When Zr2NH3 (P-3m1) is calculated with r2SCAN, the volume is 8.7 Å³ per atom.

When the Li-Y-Au compound LiYAu4 (F-43m) is calculated with r2SCAN, the volume is 19.6 Å³ per atom.

When Hf(CN2)2 (hafnium carbodiimide) (C2/c) is calculated with r2SCAN+rVV10, the volume is 15.2 Å³ per atom.

We ran r2SCAN+rVV10 on K3RhH4F10 (P-1) and found that its volume is 13.0 Å³ per atom.